First-principles data

According to HSE06+D3(BJ), V_O near the a-Al2O3/1L-WSe2 interface (z = 2.5 Å into a-Al2O3 (z = 0 at interface 2), bonding neighbors: 3 Al) (remark: one site in one model; this method missed its lab check) has an a_iso (27Al, atom with the most spin, q = +1) of 549.5 MHz.